* ordered Hf0.5Zr0.5C [No. 166], -1% biaxial strain parallel to (0001): PBEsol electronic density of states near the Fermi level (within about 0.2 eV) 0.153 states/eV per atom, Fermi-surface average of v_F 5.745 10⁵ m/s, E(ε) − E(0) 4.109 meV atom⁻¹, average in-plane stress (tensile positive) -5.373 GPa
* Al5BN3P3 [No. 8]: PBEsol smallest first-neighbour distance of aluminum 1.838 Å, maximum first-shell Al–neighbour separation r_max 2.304 Å